DFT results

Q: What does r2SCAN give for an O atom (bonded to 2 Ga and 1 Zn; to 2 Ga and 2 Zn without the defect; 2.93 Å from the defect) at an O vacancy holding two H (charge 0; as two H on metals; the missing O was bonded to 2 Ga and 1 Zn; nearest metals Ga at 1.8 Å, Zn at 2.0 Å, Zn at 2.5 Å, Zn at 2.6 Å and Zn at 3.5 Å) in amorphous Ga-Zn-O with Ga:Zn = 1:2 (remark: not checked against measurements; a learned potential made the glass; includes a lasting rearrangement of the glass; with the core hole its sign may differ)?
A: The O 1s BE shift (initial state only) vs. mean O BE of the defect-free film is -0.01 eV and the initial-state O 1s core-level binding energy shift relative to the same atom in the defect-free structure is -0.22 eV.

Task: estimate the PBEsol + Boltzmann transport with a constant mean free path result for LaPd [Cmcm] (crystal structure from r2SCAN, cell edges a, c, b in order of increasing length) (remark: not checked against measurements).
Answer: three-axis average of the transverse orbital MR at a field-mean free path product of 100 T nm 1.3 %, three-axis average of the transverse orbital MR at a field-mean free path product of 1000 T nm 30 %, orbital LMR at B × MFP = 100 T nm (mean of three axes) 0.72 % and orbital LMR at B × MFP = 1000 T nm (mean of three axes) 18 %

Task: estimate the r2SCAN+rVV10 result for AlMe2Cl adsorbed on fluorinated α-Al2O3(0001), with 5.1 terminal F and 5.1 bridging F per nm² (coverage 0.73 × 10¹⁴ cm⁻², molecular state).
Answer: deformation energy of the surface 1.68 eV, adsorbate distortion energy 0.84 eV, adsorbate-surface interaction energy relative to the deformed fragments -4.29 eV and E_ads,nl (nonlocal dispersion part of the adsorption energy) -0.32 eV

Q: What does PBEsol on r2SCAN+rVV10 geometries give for substitutional Zr on the Nb site at the 180° (11-20) domain wall of LiNbO₃ (R3c) (wall of Y type, charge -1, defect at (0.5, 0.5, 0.5) in the non-polar parent phase's rhombohedral cell, coverage of one defect per 82 Å² of wall) (remark: not checked against measurements; uncorrected for its images' field, which can attract the wall)?
A: The defect–domain-wall binding energy (positive = attractive) is 0.089 eV and the abs(E_domain 1 − E_domain 2) of the defect is 0.001 eV.